crystal, case, theory, remark, result
gaseous MoCl5(C2H4), -, PBE0-D3(BJ), -, "min. d(Mo-Cl) (central atom–ligand) 2.231 angstrom; longest Mo-Cl bond length, centre to ligand 2.312 angstrom; Mo-C bond distance, center to ligand 2.765 angstrom; IAO charge on the central Mo 1.22 e; Bader charge of the central Mo atom 2.11 e"
gaseous MoCl4(NCMe), name: (acetonitrile)tetrachloromolybdenum, ωB97X-D3(BJ), -, minimum Mo–Cl distance between central atom and ligand 2.248 angstrom; center-to-ligand d_max(Mo–Cl) 2.275 angstrom; r(Mo-N) 2.217 angstrom; smallest Cl–Mo–Cl bond angle 96 °; largest angle subtended at Mo by two Cl atoms 119 °; minimum bond angle θ(Cl–Mo–N) 84 °
gaseous MoCl5(NMe3), -, PBE0-D3(BJ), -, "min. d(Mo-Cl) (central atom–ligand) 2.249 angstrom; longest Mo-Cl bond length, centre to ligand 2.321 angstrom; Mo-N bond distance, center to ligand 2.451 angstrom; IAO charge on the central Mo 1.24 e; Bader charge of the central Mo atom 2.16 e"
gaseous MoCl3(NMe2)⁻, "quartet, anion of: trichloro(dimethylamido)molybdenum", ωB97X-D3(BJ), -, minimum Mo–Cl distance between central atom and ligand 2.350 angstrom; center-to-ligand d_max(Mo–Cl) 2.412 angstrom; r(Mo-N) 1.942 angstrom; smallest Cl–Mo–Cl bond angle 97 °; largest angle subtended at Mo by two Cl atoms 145 °; minimum bond angle θ(Cl–Mo–N) 99 °
gaseous MoCl5(NHtBu), -, PBE0-D3(BJ), -, "min. d(Mo-Cl) (central atom–ligand) 2.276 angstrom; longest Mo-Cl bond length, centre to ligand 2.341 angstrom; Mo-N bond distance, center to ligand 1.916 angstrom; IAO charge on the central Mo 1.32 e; Bader charge of the central Mo atom 2.33 e"
gaseous MoCl4(OEt)⁺, "singlet, cation of: tetrachloro(ethoxo)molybdenum", ωB97X-D3(BJ), the ion is at best metastable, minimum Mo–Cl distance between central atom and ligand 2.170 angstrom; center-to-ligand d_max(Mo–Cl) 2.234 angstrom; r(Mo-O) 1.765 angstrom; smallest Cl–Mo–Cl bond angle 85 °; largest angle subtended at Mo by two Cl atoms 124 °; minimum bond angle θ(Cl–Mo–O) 84 °
gaseous MoCl5(NHMe2), -, PBE0-D3(BJ), -, "min. d(Mo-Cl) (central atom–ligand) 2.218 angstrom; longest Mo-Cl bond length, centre to ligand 2.313 angstrom; Mo-N bond distance, center to ligand 2.352 angstrom; IAO charge on the central Mo 1.24 e; Bader charge of the central Mo atom 2.15 e"
gaseous MoCl3(OEt)⁻, "quartet, anion of: trichloro(ethoxo)molybdenum", ωB97X-D3(BJ), -, minimum Mo–Cl distance between central atom and ligand 2.328 angstrom; center-to-ligand d_max(Mo–Cl) 2.406 angstrom; r(Mo-O) 1.898 angstrom; smallest Cl–Mo–Cl bond angle 97 °; largest angle subtended at Mo by two Cl atoms 148 °; minimum bond angle θ(Cl–Mo–O) 96 °
gaseous MoCl5, name: molybdenum pentachloride, ωB97X-D3(BJ), -, minimum Mo–Cl distance between central atom and ligand 2.187 angstrom; center-to-ligand d_max(Mo–Cl) 2.279 angstrom; smallest Cl–Mo–Cl bond angle 88 °; largest angle subtended at Mo by two Cl atoms 170 °
gaseous Mo(tBu)Cl5⁻, "doublet, rearranged, anion of: (tert-butyl)pentachloromolybdenum", ωB97X-D3(BJ), lacks the spin-orbit correction, shortest Mo–Cl distance 2.327 angstrom
gaseous MoCl4I, name: tetrachloroiodomolybdenum, ωB97X-D3(BJ), -, minimum Mo–Cl distance between central atom and ligand 2.214 angstrom; center-to-ligand d_max(Mo–Cl) 2.285 angstrom; r(Mo-I) 2.541 angstrom; smallest Cl–Mo–Cl bond angle 90 °; largest angle subtended at Mo by two Cl atoms 178 °; minimum bond angle θ(Cl–Mo–I) 89 °